Calculated properties

Within PBEsol on r2SCAN geometries, bismuth incorporated on the carbon sublattice (Bi_C) in W₂C [P-31m, no. 162] (the lowest of the inequivalent sites) (remark: not checked against measurements) is found to have a Bi impurity formation energy, referenced to bulk Bi and diamond of 9.27 eV.

The band of the rock of CH3 bonded to Si (mixed with the antisymmetric Si-C stretch of CH3 bonded to Si; the 2nd highest in wavenumber of 3 such; 2 modes per cell) at the reacting site after the step O-H* + SiMe3(NMe2) → O-SiMe3* + HNMe2 on Si₀.₅Ge₀.₅(100) with every dimer's Si capped by OH and its Ge by H, the OH groups on alternate sides of the row (1.2 nm² cell) was studied in PBEsol (remark: not checked against measurements; one random arrangement of the alloy; the product may have lower forms; rough, from few k-points), where its IIR per cell (in-plane, x + y) equals 57 km/mol.

A surface O atom (bonded to H and 3 Zn; donating an H bond to Br; 1.8 Å below the adsorbate-free surface's top heavy atom) beside reacted HBr (split into Br (on Zn) and H (on O)) on fluorinated ZnO(10-10) (wurtzite) with F at 11.9 per nm² (coverage 0.75 per nm²) was studied in r2SCAN+rVV10 (remark: the surface is metastable, as it has a lower form; other products may be lower), where its internuclear distance of the oxygen-hydrogen bond equals 0.97 Å, its minimum bond distance r_min(O–Zn) equals 1.95 Å, its longest O-Zn bond distance equals 2.28 Å and its H···Br hydrogen-bond length (as donor) equals 2.56 Å.

Within harmonic transition-state theory on r2SCAN+rVV10//rev-vdW-DF2, the reaction Ru(CH3)Cp(CO)2* + O* → Ru(CH3)(CO)2* + cyclo[CH(O)CHCHCHCH]* on Ru(0001) (remark: the same calculation in rev-vdW-DF2 missed its lab check on barriers; a ligand is bound by another atom than usual; only an estimate, as no saddle converged) is found to have a common logarithm of the rate constant of the back reaction in s⁻¹ per site, at 300 °C and unit coverages of 0.6.

Within binary-encounter-Bethe (BEB) theory on G0W0 levels//ωB97X-D3(BJ), gaseous Ir(Me-amd)(C2H4)2 (name: (N,N'-dimethylacetamidinato)bis(ethylene)iridium) (remark: not checked against measurements) is found to have a σ_max (total electron-impact ionization) of 37.1 Å² and an electron energy at the ionization cross section maximum of 70 eV.

The removal of one surface atom as GaF(g) on bare GaAs(110) following fluorine adsorption, 17.7 × 10¹⁴ cm⁻² F added (1.35 nm² cell) was studied in r2SCAN+rVV10 (remark: not checked against measurements; a rebuilt layer, which a real surface needn't reach; an upper bound), where its energy required for removal at the least strongly held site found, any ligands being taken from the surface equals 4.37 eV.

Within HSE06, an O vacancy near the interface of SiO₂ on polar 4H-SiC surfaces (2.6 Å into the amorphous SiO2 from interface 1, the Si face, (0001), of 4H-SiC against SiO2) (remark: one site in one model; this method missed its lab check) is found to have a thermodynamic charge-state transition energy (+2/0) measured from the valence band top of 4H-SiC of 0.64 eV.

Within harmonic transition-state theory on optB88-vdW//rev-vdW-DF2, the reaction Al(Me-amd)* → Al* + Me-amd* on Al-terminated NiAl(100) (Me-amd: N,N'-dimethylacetamidinate) (remark: the same calculation in rev-vdW-DF2 missed its lab check on barriers) is found to have a 200 °C forward rate constant, log10(k/s⁻¹) of 6.8, a 300 °C forward rate constant, log10(k/s⁻¹) of 8.0, a 400 °C forward rate constant, log10(k/s⁻¹) of 8.8 and a common logarithm of the rate constant of the back reaction in s⁻¹ per site, at 300 °C and unit coverages of 3.5.

Ti on Si's site (2.5 Å into the amorphous SiO2 from the electrode's outer plane; nearest its centre are Ti at 0.0 Å, O at 1.9 Å and O at 1.9 Å) in a stack of Mo(110)/a-SiO₂/Mo(110) MIM structure with 1.8 added oxygen atoms per nm² was studied in PBEsol on r2SCAN geometries (remark: atoms' shifts narrowly missed their lab check; one small model of the interface; the stack has a lower, rebuilt form; includes a wider rearrangement of the stack), where its defect-induced O 1s BE shift without final-state effects (one atom 4.0 Å from the defect center, lower signed value of the 2 site types there) equals -0.24 eV, its defect-induced ΔEB(O 1s) (initial state, averaged over 2 atoms 4.0 Å from the defect center, higher of 2 distinct values there) equals -0.06 eV and its defect-induced initial-state O 1s core-level shift for one atom 4.1 Å from the defect center equals 0.14 eV.

Within PBEsol, the band of the bend of NH bonded to three Ga (2 modes per cell) at the reacting site after the step N-H* + HfCl4 → N-HfCl3* + HCl on GaN(10-10) with 1 ML NH₂ atop surface Ga and 1 ML H atop surface N (one per site) (1.0 nm² cell) (remark: not checked against measurements; the product may have lower forms) is found to have an absolute IR intensity A per cell (E-field perpendicular to the surface) of 8.5 km/mol.

Within r2SCAN on r2SCAN+rVV10 geometries, the reaction Ga-O + NH3 → Ga-NH2 + H-O of one molecule with one Ga-O bond in amorphous InGaZnO4 (at one 1.84 Å bond picked as typical, with the attacked Ga bonded to 4 O, and the leaving O to 2 Ga and 1 Zn at angles of 115° and 122° to the bond) (remark: barely checked against measurements; a learned potential made the glass; other bonds change too; probably about 0.2 eV too low, to judge by coupled cluster on molecules; the search is unsure in glasses with a metal; includes the molecule's move from another atom, where it may react more easily; the attacked bond doesn't fully break) is found to have an activation energy relative to the molecule's lowest-energy state next to the bond of 0.95 eV.

Si on O's site in cubic La2O3 [Ia-3] was studied in HSE06 (remark: an unsure finite-size correction), where its 300 K emission peak width (FWHM) for capture of a CBM electron by the +6 charge state equals 0.53 eV.

Within transition-state theory with Eckart tunneling on ωB97M-V//ωB97X-D3(BJ), the gas-phase abstraction Rh(EtCp)(chd) + CH3 → Rh(cyclo[CH2CHCHCHCHCH])(EtCp) + CH4 (chd: 1,3-cyclohexadiene) (remark: not checked against measurements) is found to have a base-10 logarithm of the limiting high-pressure rate constant k∞ in cm³ molecule⁻¹ s⁻¹ at 100 °C of -17.3, a base-10 logarithm of the limiting high-pressure rate constant k∞ in cm³ molecule⁻¹ s⁻¹ at 200 °C of -16.6, a base-10 logarithm of the limiting high-pressure rate constant k∞ in cm³ molecule⁻¹ s⁻¹ at 300 °C of -16.0 and a base-10 logarithm of the limiting high-pressure rate constant k∞ in cm³ molecule⁻¹ s⁻¹ at 400 °C of -15.6.

Within PBE0-D3(BJ)/SMD//B3LYP-D4 with no outer waters, the aqueous conversion of [Cu(C6H8N3O2)(H2O)4]⁺ (octahedral, doublet, ligand bound by 1 amine N and 1 ring N, protonated at ring N) to [Cu(C6H8N3O2)(H2O)2]⁺ (square pyramidal, doublet, ligand bound by 1 amine N, 1 carboxyl O and 1 ring N, protonated at ring N) (balanced by liquid water; ligand, in any protonation state: L-histidinate) (remark: not checked against measurements) is found to have a ΔG° at 25 °C of -9.5 kJ/mol.

Within optB86b-vdW, an antiparallel bilayer of CdI2-type ZnCl2 on PtS2 in AbC BaC stacking (sites lettered from the bottom, anions in capitals, strained to a common lattice) (remark: not checked against measurements) is found to have a total energy minus that of the AbC AcB-stacked structure of 0.78 meV per unit cell, an interlayer spacing d (between the facing atomic planes) of 3.070 Å, a change in electrostatic potential from the bottom vacuum to the top vacuum of 130.7 mV, a rigid-layer shear mode frequency of 16.4 1/cm and an interlayer breathing mode frequency in the rigid-layer approximation of 32.8 1/cm.

(001)-oriented polar orthorhombic Hf₀.₅Zr₀.₅O₂ (space group Pca2_1) between short-circuited oxygen-terminated IrO₂(100) electrodes (8 cation planes thick, ordered alloy, rutile IrO2 strained to fit the film, abrupt single-domain model, polarization counted from cubic fluorite, with 1/2 O removed and 1/2 F added for each outermost cation at its top interface, at the top electrode) was studied in spin-polarized r2SCAN+rVV10 on geometries relaxed without spin (remark: the same calculation in r2SCAN+rVV10 missed its lab check; an electrode reconstructed; includes any change in the interface's bonding), where its change in electron Schottky barrier height on polarization reversal (P away from minus toward the electrode) equals 0.94 eV.

an adlayer of RhCp on Rh(100) (1.82 nm² cell) was studied in optB88-vdW//rev-vdW-DF2 (remark: not checked against measurements), where its adlayer formation energy per adsorbate at 5.5/nm², with bulk Rh, gaseous CH₄ and gaseous H₂ as reference states equals 5.45 eV.

Within PBEsol on HSE06 geometries, the gold–selenium complex (Au_Si–Se_Si) in Si (charge +2, spin 1/2, about Cs symmetry, nucleus: Si with 4 Si at 2.35 to 2.36 Å, 3.76 Å from the atom with the most spin, mean of 2 alike) is found to have a N↑ − N↓ in the atom's Voronoi cell of 0.030 electrons.

an O vacancy with added 2 F near the interface of SiO2 on Si0.5Ge0.5(001) strained to Si (0.3 Å into the Si0.5Ge0.5 from interface 1) was studied in r²SCAN (remark: one site in one model; not checked against measurements), where its −ΔE for the capture of 2 free F atoms, with q = 0 before and after capture equals 10.00 eV, its E_bind (positive = bound) referenced to 2 F atoms in vacuum, EF = EV of Si₀.₅Ge₀.₅ equals 10.00 eV, its binding energy relative to 2 free F atoms (positive if bound), Fermi level at mid-gap of Si₀.₅Ge₀.₅ equals 10.00 eV and its energy released on binding 2 free F atoms, EF = E_CBM of Si₀.₅Ge₀.₅ equals 10.00 eV.

Within r²SCAN, nitrogen interstitial at the Lomer edge dislocation in C [Fd-3m, no. 227] (Burgers vector 1/2⟨110⟩, line along ⟨110⟩, glide plane (001), core structure: 5/7 ring, one defect per 10.1 Å of line) (remark: this method missed its lab check in Si; the crystal between the cell's cores is strongly sheared) is found to have a dislocation binding energy with the Fermi level at the middle of the band gap, positive if attractive, defect charge 0 in the bulk and -1 at the dislocation core of 7.37 eV, an Eb to the dislocation (q = 0, Eb > 0 attractive) of 6.79 eV and an Eb to the dislocation (q = -1, Eb > 0 attractive) of 8.65 eV.

Within HSE06, an interstitial O defect in the near-interface region of model 3 of the SiO₂/Si(001) stack (2.4 Å into the amorphous SiO2 from interface 1, bonded to 2 Si at charge 0, bonded to 2 Si at charge -2) (remark: one site in one model; the defect moves or rebonds away from this site; its depth differs with its charge; this method missed its lab check) is found to have an effective electron correlation energy, U_eff, of the defect in charge state -1 of 0.56 eV.

A Gd-on-Ge substitution in rutile germanium oxide was studied in DD-RSH-CAM (remark: the host's gap may be too wide; this method missed its lab check; 4f levels left out), where its (+/0) thermodynamic transition level above the valence band edge equals 1.34 eV, its (+/0) thermodynamic transition level below the conduction band edge equals 3.85 eV, its (0/−) thermodynamic transition level above the valence band edge equals 1.59 eV and its (0/−) thermodynamic transition level below the conduction band edge equals 3.60 eV.

Within HSE06, palladium incorporated on the hafnium sublattice (Pd_Hf) in monoclinic HfO₂ (charge +2, spin 1, about C1 symmetry, nucleus: O with 1 Pd at 2.00 Å and 2 Hf at 2.29 to 2.39 Å, with the most spin) is found to have a ¹⁷O Fermi contact term of -31.5 MHz, an electron–nuclear dipolar coupling constant T for ¹⁷O (A∥ = A_iso + 2T) of -61.5 MHz, a CQ(¹⁷O) of -11.7 MHz, an electric field gradient asymmetry parameter of 0.77, a N↑ − N↓ in the atom's Voronoi cell of 0.866 electrons and a s-projected spin magnetization within the atom's PAW sphere of 0.014 electrons.

Within rev-vdW-DF2, an ordered monolayer of the aminosilane C15H33NSi (O-H* + R-SiMe2(NMe2) → O-SiMe2R* + HNMe2, R = undec-10-enyl) on fully OH-capped 4H-SiC(0001) surface, one OH per topmost Si (2.44 molecules per nm², 1 per cell) (remark: this kind of calculation missed its lab check; on the hexagonally stacked one of this polytype's two terraces; such changes were mostly too negative; the uncoated slab has two close forms, which differ in work function) is found to have a work function change upon coating (vacuum level shift, no band bending) of -0.01 eV.

Within r2SCAN with semicore states, a Ga atom (bonded to 4 O at 1.83 to 1.93 Å) in Ga-Zn-O in the amorphous phase (Ga:Zn at. ratio 1:2) (defect-free, quenched sample 7) (remark: such values missed their lab check; a learned potential made the glass) is found to have a ⁷¹Ga quadrupole coupling C_Q (eQV_zz/h) of 13.0 MHz.

Within harmonic transition-state theory on rev-vdW-DF2, surface decomposition of COOH* to CO₂* + H* on the Al termination of Ni₂Al₃(10-11) (remark: this method missed its lab check on barriers) is found to have a 200 °C forward rate constant, log10(k/s⁻¹) of 4.4, a 300 °C forward rate constant, log10(k/s⁻¹) of 5.8, a 400 °C forward rate constant, log10(k/s⁻¹) of 6.8 and a common logarithm of the rate constant of the back reaction in s⁻¹ per site, at 300 °C and unit coverages of -2.3.

Within HSE06, cobalt incorporated on the titanium sublattice (Co_Ti) in rutile TiO₂ [P4₂/mnm, no. 136] (charge +1, spin 1, about C1 symmetry, nucleus: O with 3 Ti at 1.93 to 1.99 Å, 2.83 Å from the atom with the most spin, mean of 2 alike) (remark: this charge is never the stable one) is found to have a ¹⁷O Fermi contact term of -1.60 MHz, an electron–nuclear dipolar coupling constant T for ¹⁷O (A∥ = A_iso + 2T) of -1.43 MHz, a CQ(¹⁷O) of 1.73 MHz, an electric field gradient asymmetry parameter of 0.87, a N↑ − N↓ in the atom's Voronoi cell of 0.014 electrons and an atomic p spin population ρp (PAW sphere) of 0.013 electrons.

the transition state of the gas-phase protolysis WH2Cp2 + HBr → WHCp2Br + H2 (singlet path) was studied in ωB97X-D3(BJ), where its length of the breaking W–H bond equals 2.37 Å, its Mayer bond order of the breaking W–H bond equals 0.17, its length of the breaking H–Br bond equals 2.38 Å, its Mayer bond order of the breaking H–Br bond equals 0.03, its forming W–Br bond length equals 3.30 Å and its Mayer bond order of the developing tungsten–bromine bond equals 0.46.

Within LC-ωPBE-D3(BJ)/SMD//B3LYP-D4, the aqueous MoO₂(OH)-OMoO₂OH + H₃PO₄ reaction (Mo–O cleavage, MoO₃ cluster model) (no further explicit waters, etchant at 1 mol/L, a path on which the metal first binds the new group) (remark: this method missed its lab check; the change with temperature is unreliable; the metal has fewer neighbors than in many solids, so may react far more easily than its film; the metal may hold too few waters; ωB97M-V's barriers on metals are below measured ones; forms with a further bridge, which can be much lower, were left out) is found to have a log10 of the pseudo-first-order Eyring rate constant per bond in s⁻¹ at 80 °C and 1 mol/L etchant of 7.5 and a log10 of the pseudo-first-order Eyring rate constant per bond in s⁻¹ at 160 °C and 1 mol/L etchant of 7.0.

an In monomer on bare AlN(10-10) was studied in transition-state theory on rev-vdW-DF2 with r2SCAN+rVV10's prefactor (remark: the same calculation in r2SCAN+rVV10 missed its lab check on barriers; only a scale, as the barrier is under 3 kT), where its jump rate per path along the easiest diffusion direction at 100 °C equals 8.9e+10 s⁻¹, its jump rate per path along the easiest diffusion direction at 250 °C equals 2e+11 s⁻¹ and its jump rate per path along the easiest diffusion direction at 400 °C equals 3.2e+11 s⁻¹.

The band of the O-H stretch of hydrogen-bonded OH bonded to two Al (the higher in wavenumber of 2 such; 2 modes per cell) at the reacting site after the step O-H* + MoOCl4 → O-MoOCl3* + HCl on hydroxylated α-Al2O3(0001), with 15.3 bridging OH per nm² (1.4 nm² cell) was studied in r2SCAN+rVV10 (remark: such values missed their lab check in r2SCAN+rVV10; the product may have lower forms), where its ω_harm (intensity-weighted mean) equals 3723 1/cm and its harmonic band position after H → D exchange equals 2711 1/cm.

polar orthorhombic (Pca21) ZrO₂ with In on 6.25% of the cation sites and compensating vacancies on 1.56% of the O sites ((001) film at +2% biaxial strain, one quasi-random Zr30In2O63 cell, uniform polarization reversal with the polar and spacer layers swapping roles) was studied in HSE06 on r2SCAN+rVV10 geometries (remark: not checked against measurements; the path passes a structure below both polar states; the band's highest image may be no saddle; may be too low, as this method's own top may lie elsewhere), where its switching barrier Eb equals 12.8 meV per formula unit.